Calculated properties

rev-vdW-DF2//r²SCAN+rVV10 predicts that the reaction S(g) → S(surface) on initially bare Ir(111), after adsorbing 15.7 S per nm² (0.76 nm² cell) (remark: r2SCAN+rVV10 missed its lab check; a rebuilt layer, which a real surface needn't reach) has a mean reaction energy between zero coverage and this coverage of -3.95 eV. rev-vdW-DF2 predicts that interstitial B in the subsurface of Si-terminated TaSi2(10-12) (1.0 B nm⁻², minimum-energy subsurface site no deeper than 2.15 Å) (remark: this method missed its lab check on pure metals) has an E_abs(B) vs. BH3(g) − 3/2 H2(g) (exothermic if < 0) of -0.65 eV and an energy relative to adsorbed B of 0.34 eV. r²SCAN+rVV10 gives the reaction B(CH3)3(g) → B(CH3)2* + CH3* (dissociative adsorption; B(CH3)2 goes to the C atom and CH3 to the Si atom) at an atom of a step's edge and a top atom bonded to it (bare C and bare Si) on 4H-polytype SiC, (0001) surface with bilayer steps, remaining dangling bonds terminated by H (2.62 nm² supercell) a d(B–C) at the TS (bond formed) of 2.55 angstrom, a d(C–Si) at the TS (bond formed) of 2.41 angstrom, a transition-state interatomic distance of the B–C bond broken in the reaction of 1.62 angstrom and a lower bound on the imaginary vibrational wavenumber of the transition state of 111 1/cm. HSE06 on r²SCAN geometries predicts that an O atom (bonded to 2 In and 1 Ga; 2.96 Å from the defect) at an O vacancy (charge 0; the missing O was bonded to 1 In, 1 Ga and 2 Zn; nearest metals Zn at 1.6 Å, Zn at 1.7 Å, In at 2.1 Å, Ga at 2.9 Å and Ga at 3.7 Å) in amorphous In-Ga-Zn-O (In:Ga:Zn = 1:1:2) (remark: such values missed their lab check; a learned potential made the glass; includes a lasting rearrangement of the glass; the sign means little, as η is near 1) has a ¹⁷O quadrupolar coupling constant C_Q of 4.41 MHz.